Simulation summary

According to ωB97M-V//ωB97X-D3(BJ), OH⁻ loss from ReO2(OH)⁻ to form ReO2 in the gas phase (remark: not checked against measurements) has a dissociation energy (T = 0 K) of 5.42 eV.
At the r2SCAN+rVV10 level, a free-standing HfO2 slab (parent phase: monoclinic P21/c, orientation: (010), cation layers: 6) (with 2 HF taken up on each face per 26 Å² cell) (remark: the same calculation in HSE06 missed its lab check; sensitive to the arrangement of H; the k-mesh can miss a band edge) shows an ionisation energy I from bulk E_v (mean of top and bottom faces) of 7.55 eV.
At the r²SCAN level, an In atom (bonded to 5 O at 2.09 to 2.20 Å) in amorphous InGaZnO4 (cooled at 270 K/ps) (defect-free, quenched sample 3) (remark: such values missed their lab check, which had only other elements; a learned potential made the glass; the sign means little, as η is near 1) shows a ¹¹⁵In C_Q of 207 MHz and a quadrupolar asymmetry of 0.96.
According to PBEsol (partly with r2SCAN force constants) + T-matrix and Boltzmann transport, Sb substituting for Ga (Sb_Ga) in β-gallium sesquioxide (octahedral Ga site, charge +2, no free-carrier scattering, 1e20 defects/cm³, averaged over directions) (remark: the same calculation in r2SCAN missed its lab check on dopants that give free carriers; the defect's scattering is probably a little low; probably a little high, from the phonon mesh) has a lattice thermal conductivity reduction at 300 K of 8.7 % and a Δ(1/κ) at 300 K of 5.6 m K/kW.
At the r2SCAN ΔSCF on HSE06 geometries level, a Ge atom (bonded to 4 Si at 2.38 to 2.40 Å; 8.6 Å into the Si0.75Ge0.25 from the interface) in a stack of nitrided SiO2 on Si0.75Ge0.25(110) strained to Si (remark: atoms' shifts narrowly missed their lab check; one small model of the interface) shows a Ge 2p XPS peak shift toward higher binding energy from the average position inside the Si0.75Ge0.25 of 0.00 eV.
At the r2SCAN on HSE06 geometries level, the H interstitial (H_i) in monoclinic zirconium(IV) oxide [P2_1/c] (charge 0, spin 1/2, about C1 symmetry, nucleus: O with 4 Zr at 2.15 to 2.26 Å, 3.88 Å from the atom with the most spin) (remark: this charge is never the stable one; in a test radical the isotropic part was over 25% off the all-electron value) shows an isotropic ¹⁷O HFCC of -2.82 MHz and an anisotropic part b of the ¹⁷O hyperfine interaction (A∥ = a_iso + 2b) of -2.83 MHz.
According to HSE06, the N interstitial (N_i) in sellaite (magnesium difluoride) (remark: this charge state isn't settled) has a d_NN(N–F) at q = +3 of 1.35 Å, a d_NN(N–F) at q = +2 of 1.35 Å, a d_NN(N–F) at q = +1 of 1.33 Å, a d_NN(N–F) at q = 0 of 1.44 Å, a d_NN(N–F) at q = -1 of 1.56 Å and a d_NN(N–Mg) at q = -3 of 2.03 Å.
At the scalar-relativistic Hartree-Fock level, an isolated pair of neutral Be and V atoms (lowest electronic state found, relative to the separate atoms) (remark: not checked against measurements) shows an E_int at R = 1.3 Å of 8.694 eV, an E_int at R = 1.4 Å of 6.445 eV, an E_int at R = 1.5 Å of 4.873 eV, an E_int at R = 1.6 Å of 3.756 eV, an E_int at R = 1.8 Å of 2.102 eV and an E_int at R = 2 Å of 1.104 eV.
At the RPBE ΔSCF on r2SCAN+rVV10 geometries level, a C atom (in C7H20NSi, which has no bond to the surface; bonded to 2 H, C and N; one of 2 alike) of reacted SiMe3(NEt2) (turned into C7H20NSi (with H from the slab, with no bond to the surface)) on Ru(0001) with 1 ML of H in fcc sites (coverage 0.99 per nm²) (remark: its lab check passed, but had no case like this; other products may be lower; the hole is probably overscreened in this small cell) shows a C 1s core-level binding energy (CLBE, Fermi-level reference, aligned to one measured peak) of 286.93 eV.
At the r2SCAN ΔSCF on HSE06 geometries level, a Si atom (bonded to 1 N at 1.88 Å and 2 C at 2.03 to 2.05 Å; 0.0 Å from the defect's centre; 0.4 Å into the 4H-SiC from the interface) at a Si dangling bond (backed by two C and one N) (charge -1; 0.4 Å into the 4H-SiC from the interface) in a stack of N-incorporated SiO2 on 4H-SiC(11-20) (remark: atoms' shifts narrowly missed their lab check; one small model of the interface; the frozen core made Si's shifts 12% too large in test molecules) shows a XPS binding-energy shift of Si 2p from the same atom's defect-free value of -2.12 eV.
According to rev-vdW-DF2, subsurface interstitial H under the Cu(111) surface (the most weakly bound atom of an adsorbed layer of 9.9 H atoms/nm² (5 per cell), with the others left on the surface, most stable site up to 2.15 Å deep) has a lowest of the three vibrational frequencies of H (host atoms fixed) of 637 cm-1, a middle of three vibrational eigenfrequencies with only the H atom free to move of 652 cm-1 and a wavenumber ν̃ of the highest of three localised hydrogen vibrations in a static lattice of 784 cm-1.
According to DLPNO-CCSD(T)/CBS//B3LYP-D4 plus ωB97M-V/SMD solvation, the aqueous cleavage of the Si-H bond of Si(SiH3)(CH3)(OH)-H (a cluster model of silicon with carbon) by F⁻ (3 further explicit waters, etchant at 1 mol/L, associative path) (remark: this method missed its lab check; the change with temperature is unreliable) has a base-10 logarithm of the per-bond Eyring rate in s⁻¹ at 80 °C and an etchant concentration of 1 mol L⁻¹ of -2.6.
According to CCSD(T)//ωB97X-D3(BJ), gaseous NFCl (name: chlorofluoronitrogen) (remark: not checked against measurements) has an ionisation energy (vertical) of 10.83 eV, an adiabatic ionisation energy of 10.65 eV and an EA (vertical) of 1.12 eV.
According to HSE06 on r2SCAN+rVV10 geometries, the defect pyrochlore phase of SrZrO3 (stress-free, space group I4122) (remark: not checked against measurements; the defect-pyrochlore cell's phonons weren't tested) has a computed energy gap of 2.33 eV.
According to ωB97M-V//ωB97X-D3(BJ), the gas-phase ligand-exchange reaction VCl4 + Al(CH3)3 → V(CH3)Cl3 + Al(CH3)2Cl (remark: not checked against measurements) has a ΔH_r(T = 298 K) of -57.8 kJ mol⁻¹, a reaction Gibbs energy Δ_rG at 100 °C and 1 bar of -64.2 kJ mol⁻¹, a reaction Gibbs energy Δ_rG at 200 °C and 1 bar of -66.4 kJ mol⁻¹, a reaction Gibbs energy Δ_rG at 300 °C and 1 bar of -68.7 kJ mol⁻¹ and a reaction Gibbs energy Δ_rG at 400 °C and 1 bar of -71.1 kJ mol⁻¹.
According to PBEsol + Boltzmann transport with a constant mean free path, rhombohedral BrMo3S3 [R-3] (r2SCAN structure) (remark: not checked against measurements) has a transverse ordinary magnetoresistance Δρ/ρ_0 (three-axis mean, B × mean free path = 100 T·nm) of 1.5 %, a transverse ordinary magnetoresistance Δρ/ρ_0 (three-axis mean, B × mean free path = 1000 T·nm) of 37 %, an orbital LMR at B × MFP = 100 T nm (mean of three axes) of 1.3 % and an orbital LMR at B × MFP = 1000 T nm (mean of three axes) of 26 %.